Calculated properties

| Crystal | Symmetry | Functional | Electronic permittivity in HSE06 |
|---|---|---|---|
| GdBiCr2O6 | No. 31 | HSE06, on the structure from r2SCAN | 5.62 |
| Pb3Hf2S7 | No. 36 | HSE06, on the structure from r2SCAN+rVV10 | 8.45 |
| RbLi2ErBr4Cl2 | No. 5 | HSE06, on the structure from r2SCAN+rVV10 | 2.64 |
| LiAlO2 | No. 166 | HSE06, on the structure from r2SCAN | 2.75 |
| Cu2Nb4O11 | No. 4 | HSE06, on the structure from r2SCAN+U | 5.68 |
| K3SrScTi3O10 | No. 6 | HSE06, on the structure from r2SCAN | 3.21 |
| ordered Sn0.5Ge0.5Te | No. 8 | HSE06, on the structure from r2SCAN+rVV10 | 33.96 |
| La3Ti2Ge4N11 | P4 | HSE06, on the structure from r2SCAN | 5.68 |
| Li2HfMoO6 | No. 146 | HSE06, on the structure from r2SCAN+U | 4.71 |
| Ca2Zr3O8 | No. 12 | HSE06, on the structure from r2SCAN | 3.52 |
| Gd3Au5O12 | No. 2 | HSE06, on the structure from r2SCAN | 5.47 |
| Li8Mg4Hg3ZnP8 | P-4 | HSE06, on the structure from r2SCAN | 8.43 |